First-principles data

We ran r²SCAN on monoclinic Co-Rh compound CoRh₂ (#8) and found that its Co-3d N(E_F) per eV per Co atom is 0.98 and its Rh-4d N(E_F) per eV per Rh atom is 0.97.
When Ba2RhIr (Amm2) is calculated with r²SCAN, the Ba-5d N(E_F) per eV per Ba atom is 0.28, the Rh-4d N(E_F) per eV per Rh atom is 0.49 and the Ir-5d N(E_F) per eV per Ir atom is 0.51.
When tetragonal Ba-Sr-Zn-Bi compound BaSrZn₂Bi₄ (#107) is calculated with r2SCAN+rVV10, the Ba-5d N(E_F) per eV per Ba atom is 0.21, the Sr-4d N(E_F) per eV per Sr atom is 0.16, the Zn-3d N(E_F) per eV per Zn atom is 0.001, the Bi-6s N(E_F) per eV per Bi atom is 0.005 and the Bi-6p N(E_F) per eV per Bi atom is 0.17.
When tetragonal calcium lanthanum rhodium arsenide (CaLa₂Rh₄As₃) (#115) is calculated with r²SCAN, the Ca-3d N(E_F) per eV per Ca atom is 0.068, the La-5d N(E_F) per eV per La atom is 0.27, the La-4f N(E_F) per eV per La atom is 0.054, the Rh-4d N(E_F) per eV per Rh atom is 0.33, the As-4s N(E_F) per eV per As atom is 0.013 and the As-4p N(E_F) per eV per As atom is 0.19.
We ran r²SCAN on tetragonal magnesium rhodium silver boride (Mg₂Rh₅AgB₂) (#127) and found that its Rh-4d N(E_F) per eV per Rh atom is 0.55, its Ag-4d N(E_F) per eV per Ag atom is 0.15 and its B-2p N(E_F) per eV per B atom is 0.13.
When monoclinic hafnium titanium carbide (Hf₂Ti₃C₄) (#12) is calculated with r²SCAN, the Hf-5d N(E_F) per eV per Hf atom is 0.36, the Ti-3d N(E_F) per eV per Ti atom is 0.41 and the C-2p N(E_F) per eV per C atom is 0.066.
When ScMg3Ni4 (P4/mmm) is calculated with r²SCAN, the Sc-3d N(E_F) per eV per Sc atom is 0.46 and the Ni-3d N(E_F) per eV per Ni atom is 0.38.
We ran r²SCAN on orthorhombic Sr-Ca-Pd-Ag compound SrCaPdAg (#38) and found that its Sr-4d N(E_F) per eV per Sr atom is 0.49, its Ca-3d N(E_F) per eV per Ca atom is 0.31, its Pd-4d N(E_F) per eV per Pd atom is 0.099 and its Ag-4d N(E_F) per eV per Ag atom is 0.021.
We ran r²SCAN on orthorhombic Sc-Rh-Ga compound ScRh₆Ga₅ (#65) and found that its Sc-3d N(E_F) per eV per Sc atom is 0.22, its Rh-4d N(E_F) per eV per Rh atom is 0.40, its Ga-4s N(E_F) per eV per Ga atom is 0.013 and its Ga-4p N(E_F) per eV per Ga atom is 0.17.
When monoclinic Au-In compound Au₅In₄ (#12) is calculated with r²SCAN, the Au-5d N(E_F) per eV per Au atom is 0.072, the In-5s N(E_F) per eV per In atom is 0.11 and the In-5p N(E_F) per eV per In atom is 0.26.
When orthorhombic Ca-Zn-Sn compound Ca₆Zn₂Sn (#71) is calculated with r²SCAN, the Ca-3d N(E_F) per eV per Ca atom is 0.44, the Zn-3d N(E_F) per eV per Zn atom is 0.004, the Sn-5s N(E_F) per eV per Sn atom is 0.008 and the Sn-5p N(E_F) per eV per Sn atom is 0.15.
We ran r²SCAN on LaBi2O4Te (P4/mmm) and found that its Te-5p N(E_F) per eV per Te atom is 0.92.
When CaPt3P (I4mm) is calculated with r²SCAN, the Ca-3d N(E_F) per eV per Ca atom is 0.41, the Pt-5d N(E_F) per eV per Pt atom is 0.48 and the P-3p N(E_F) per eV per P atom is 0.57.
When orthorhombic Ca-Au-Cd compound CaAuCd (#62) is calculated with r²SCAN, the Ca-3d N(E_F) per eV per Ca atom is 0.42, the Au-5d N(E_F) per eV per Au atom is 0.041 and the Cd-4d N(E_F) per eV per Cd atom is 0.005.
We ran r²SCAN on triclinic gold gallium germanide (Au₆GaGe) (#2) and found that its Au-5d N(E_F) per eV per Au atom is 0.074, its Ga-4s N(E_F) per eV per Ga atom is 0.10, its Ga-4p N(E_F) per eV per Ga atom is 0.24, its Ge-4s N(E_F) per eV per Ge atom is 0.023 and its Ge-4p N(E_F) per eV per Ge atom is 0.37.
We ran r²SCAN on orthorhombic TaSeS₂ (#62) and found that its Ta-5d N(E_F) per eV per Ta atom is 0.28, its Se-4p N(E_F) per eV per Se atom is 0.15 and its S-3p N(E_F) per eV per S atom is 0.11.
When monoclinic Hf-Pd-Zn compound Hf₂Pd₂Zn₃ (#12) is calculated with r²SCAN, the Hf-5d N(E_F) per eV per Hf atom is 0.91, the Pd-4d N(E_F) per eV per Pd atom is 0.14 and the Zn-3d N(E_F) per eV per Zn atom is 0.011.
We ran r²SCAN on polarite (BiPd) and found that its Pd-4d N(E_F) per eV per Pd atom is 0.24, its Bi-6s N(E_F) per eV per Bi atom is 0.052 and its Bi-6p N(E_F) per eV per Bi atom is 0.46.
We ran r²SCAN on tetragonal Al₂Cu₂Ni₂ZrHf (#115) and found that its Hf-5d N(E_F) per eV per Hf atom is 0.56, its Zr-4d N(E_F) per eV per Zr atom is 0.65, its Ni-3d N(E_F) per eV per Ni atom is 0.42, its Cu-3d N(E_F) per eV per Cu atom is 0.14 and its Al-3p N(E_F) per eV per Al atom is 0.25.
We ran r²SCAN on tetragonal strontium gold germanide (SrAu₆Ge₂) (#123) and found that its Sr-4d N(E_F) per eV per Sr atom is 0.28, its Au-5d N(E_F) per eV per Au atom is 0.087, its Ge-4s N(E_F) per eV per Ge atom is 0.078 and its Ge-4p N(E_F) per eV per Ge atom is 0.31.
When orthorhombic Lu-Fe-Ga compound LuFe₆Ga₆ (#71) is calculated with r²SCAN, the Lu-5d N(E_F) per eV per Lu atom is 0.36, the Lu-4f N(E_F) per eV per Lu atom is 0.002, the Fe-3d N(E_F) per eV per Fe atom is 0.48, the Ga-4s N(E_F) per eV per Ga atom is 0.024 and the Ga-4p N(E_F) per eV per Ga atom is 0.26.
When rhombohedral Zn-Ga-Al compound Zn₃Ga₃Al (#148) is calculated with r²SCAN, the Zn-3d N(E_F) per eV per Zn atom is 0.012, the Ga-4s N(E_F) per eV per Ga atom is 0.13, the Ga-4p N(E_F) per eV per Ga atom is 0.27 and the Al-3p N(E_F) per eV per Al atom is 0.28.
When tetragonal Ta-Fe-Ru compound TaFeRu₂ (#123) is calculated with r²SCAN, the Ta-5d N(E_F) per eV per Ta atom is 0.22, the Fe-3d N(E_F) per eV per Fe atom is 0.34 and the Ru-4d N(E_F) per eV per Ru atom is 0.21.
When orthorhombic titanium germanide (Ti₂Ge) (#62) is calculated with r²SCAN, the Ti-3d N(E_F) per eV per Ti atom is 0.83, the Ge-4s N(E_F) per eV per Ge atom is 0.008 and the Ge-4p N(E_F) per eV per Ge atom is 0.11.
We ran r²SCAN on Y4Zr2Sn3N3 (C2/c) and found that its Y-4d N(E_F) per eV per Y atom is 0.35, its Zr-4d N(E_F) per eV per Zr atom is 0.65, its Sn-5s N(E_F) per eV per Sn atom is 0.016, its Sn-5p N(E_F) per eV per Sn atom is 0.18 and its N-2p N(E_F) per eV per N atom is 0.053.
We ran r²SCAN on orthorhombic Ba-In compound BaIn (#51) and found that its Ba-5d N(E_F) per eV per Ba atom is 0.40, its In-5s N(E_F) per eV per In atom is 0.026 and its In-5p N(E_F) per eV per In atom is 0.42.
We ran r²SCAN on rhombohedral scandium germanide (Sc₃Ge₂) (#148) and found that its Sc-3d N(E_F) per eV per Sc atom is 0.84, its Ge-4s N(E_F) per eV per Ge atom is 0.005 and its Ge-4p N(E_F) per eV per Ge atom is 0.070.
When triclinic Ag-Au-In compound Ag₄Au₃In₂ (#2) is calculated with r²SCAN, the Ag-4d N(E_F) per eV per Ag atom is 0.045, the Au-5d N(E_F) per eV per Au atom is 0.073, the In-5s N(E_F) per eV per In atom is 0.12 and the In-5p N(E_F) per eV per In atom is 0.40.
We ran r²SCAN on orthorhombic Nb-Ni-Pd compound NbNiPd₂ (#59) and found that its Nb-4d N(E_F) per eV per Nb atom is 0.83, its Ni-3d N(E_F) per eV per Ni atom is 0.54 and its Pd-4d N(E_F) per eV per Pd atom is 0.21.
We ran r²SCAN on monoclinic strontium indium germanide (Sr₃In₄Ge₂) (#12) and found that its Sr-4d N(E_F) per eV per Sr atom is 0.17, its In-5s N(E_F) per eV per In atom is 0.042, its In-5p N(E_F) per eV per In atom is 0.15, its Ge-4s N(E_F) per eV per Ge atom is 0.058 and its Ge-4p N(E_F) per eV per Ge atom is 0.12.
When monoclinic Mg-Ag-In compound MgAg₈In₂ (#12) is calculated with r²SCAN, the Ag-4d N(E_F) per eV per Ag atom is 0.038, the In-5s N(E_F) per eV per In atom is 0.088 and the In-5p N(E_F) per eV per In atom is 0.48.
When rhombohedral Ca-La-Ag-Al compound CaLa₂Ag₂Al₇ (#166) is calculated with r²SCAN, the Ca-3d N(E_F) per eV per Ca atom is 0.34, the La-5d N(E_F) per eV per La atom is 0.79, the La-4f N(E_F) per eV per La atom is 0.079, the Ag-4d N(E_F) per eV per Ag atom is 0.043 and the Al-3p N(E_F) per eV per Al atom is 0.31.